Crystal & Space group & Case & Method & Mean density of states in a window of roughly ±0.2 eV centred on E$_{F}$ [states/eV per atom] \\
\hline
PtPd$_{5}$GeSi$_{2}$ & Amm2, No. 38 & (0 1 0) face, 16.7 Å thin film & GGA-PBEsol & 0.218 \\